{"formula": "monoclinic HfO2", "sg": "P21/c", "case": "Al on Hf's site, charge 0, spin 1/2, about C1 symmetry, nucleus: O with 1 Al at 2.10 Å and 2 Hf at 2.29 Å, with the most spin", "xc": "HSE", "remark": "a lower, rearranged state exists", "oxygen-17 hyperfine interaction tensor eigenvalue closest to zero [MHz]": 77.7, "intermediate-magnitude principal value of the ¹⁷O hyperfine tensor [MHz]": 78.6, "¹⁷O HFC principal value A_ii (greatest in magnitude) [MHz]": -306, "core-polarization contribution to the ¹⁷O isotropic hyperfine coupling constant [MHz]": 109}
{"formula": "α-quartz silicon dioxide", "sg": "P3_221, trigonal", "case": "hydrogen–boron complex (H_i–B_Si), charge -1, spin 1/2, about C1 symmetry, nucleus: O with 2 Si at 1.60 to 1.61 Å, 2.38 Å from the atom with the most spin", "xc": "HSE", "remark": "this charge is never the stable one", "oxygen-17 hyperfine interaction tensor eigenvalue closest to zero [MHz]": -21.5, "intermediate-magnitude principal value of the ¹⁷O hyperfine tensor [MHz]": -21.6, "¹⁷O HFC principal value A_ii (greatest in magnitude) [MHz]": -32.1, "core-polarization contribution to the ¹⁷O isotropic hyperfine coupling constant [MHz]": 2.14}